Formula  Space group  Functional  Result
indium tellurate  P321, #150  DFT (r2SCAN)  elastic constant (C11) 268 GPa; elastic constant (C12) 120 GPa; elastic constant (C13) 127 GPa; elastic constant (C33) 211 GPa; elastic constant (C44) 74.1 GPa; elastic constant (C14) 0.9 GPa
YZrZn4  F-43m  DFT (r2SCAN)  net moment 0.31 μB/atom
NbAu3Zn2  P4/mmm, #123  DFT (r2SCAN)  quadrupole coupling size (Zn) 1.87 MHz; highest NQR line (Zn) 0.560 MHz
Mg5MnSb4  P3m1, #156  r²SCAN+rVV10  energy above hull 27 meV/atom; cohesive energy 2.79 eV/atom; density 4.33 g/cm³; formation energy with spin-orbit coupling -0.416 eV/atom
Ra2SrTi3O9  Cmm2, #35  hybrid DFT (HSE06)  computed least direct gap 3.56 eV; computed band gap with spin-orbit coupling 3.36 eV; computed least direct gap with spin-orbit coupling 3.49 eV
ErPdCu4  F-43m, #216  DFT (r2SCAN)  plasma frequency 4.91 eV; rms Fermi velocity 4.43 ×10⁵ m/s; resistivity times mean free path 11.0 ×10⁻¹⁶ Ω m²
LaMgPd4Al2  R-3m, #166  DFT (r2SCAN)  mean Bader basin volume (La) 22.6 Å³; mean Bader basin volume (Mg) 5.0 Å³; mean Bader basin volume (Pd) 24.4 Å³; mean Bader basin volume (Al) 9.1 Å³
NbMnAl2  P4/mmm, #123  DFT (r2SCAN)  nearest neighbours (Mn–Al) 2.68 Å; nearest neighbours (Nb–Nb) 2.78 Å
Ca8SnGe2  C2/m, #12  DFT (r2SCAN)  volume 31.6 Å³/atom
Sc2IrSn  P4/mmm  DFT (r2SCAN)  unscreened plasma energy of free electrons 3.99 eV; least unscreened plasma energy over polarisations 3.68 eV; lowest plasmon 13.37 eV; sunlight absorbed by an opaque piece 45 %; daylight through a 10 nm film 21 %; width of hyperbolic range 0.00 eV
PrRhIn5  P4/mmm, #123  DFT (r2SCAN)  interband ε2 (0.5 eV) 33; interband ε2 (0.75 eV) 31; interband ε2 (1 eV) 28; interband ε2 (1.25 eV) 24; interband ε2 (1.5 eV) 26; interband ε2 (2 eV) 26
BaMo(PO4)2  P-3, #147  r²SCAN+U shifted to the HSE06 gap  refractive index at long wavelengths 1.85; electronic permittivity 3.42; refractive index at 589 nm 1.97; birefringence at long wavelengths 0.016; birefringence at 589 nm 0.070; onset of direct absorption at 1 per μm 2.14 eV
RbK2ZnH5  I4/mcm, #140  r²SCAN shifted to the HSE06 gap  refractive index at 589 nm (across c) 1.71; refractive index at 589 nm (along c) 1.73
Rb2Cr3As3  Amm2, #38  DFT (r2SCAN)  magnetisation 0.15 T; spin polarisation at Fermi level -15 %
RhPd4Pt4  I4/mmm, #139  DFT (r2SCAN)  interband ε2 (0.5 eV) 114; interband ε2 (0.75 eV) 70; interband ε2 (1 eV) 51; interband ε2 (1.25 eV) 39; interband ε2 (1.5 eV) 33; interband ε2 (2 eV) 21
SrPdZrS3  P2_1/m, #11  DFT (r2SCAN)  energy of formation -1.73 eV/atom
FeNi3  Pmmm, #47  DFT (r2SCAN)  electrons per atom (filled shells, Fe 3d) 6.6; band centre from the Fermi level (filled shells, Fe 3d) -3.33 eV; electrons per atom (filled shells, Ni 3d) 8.8; band centre from the Fermi level (filled shells, Ni 3d) -2.35 eV
Y3MgCo  P-1  DFT (r2SCAN)  computed band gap 0.00 eV
Mn2GeSe4  I-4, #82  r²SCAN+rVV10  nearest neighbours (Ge–Se) 2.38 Å; nearest neighbours (Mn–Se) 2.51 Å
RhPd2Sn2  Cmc2_1, #36  DFT (r2SCAN)  resistivity times mean free path along worst axis 36.2 ×10⁻¹⁶ Ω m²
YMgRh4Al2  P4/mmm, #123  DFT (r2SCAN)  field gradient Vzz (Y) 1.05 ×10²¹ V/m²; field gradient's asymmetry (Y) 0.00; field gradient Vzz (Mg) 0.13 ×10²¹ V/m²; field gradient's asymmetry (Mg) 0.00; quadrupole coupling size (Mg) 0.627 MHz; highest NQR line (Mg) 0.188 MHz
MgTiPd4Zn2  P4/mmm, #123  DFT (r2SCAN)  quadrupole coupling size (Ti) 6.93 MHz; highest NQR line (Ti) 1.49 MHz; field gradient Vzz (Pd) 4.13 ×10²¹ V/m²; field gradient's asymmetry (Pd) 0.01; quadrupole coupling size (Pd) 65.9 MHz; highest NQR line (Pd) 19.8 MHz
MnRuSi2  Pmma, #51  DFT (r2SCAN)  net moment 0.17 μB/atom
CsTlW2O8  P-3m1, #164  r²SCAN shifted to the HSE06 gap  refractive index at 589 nm (across c) 1.77; refractive index at 589 nm (along c) 1.80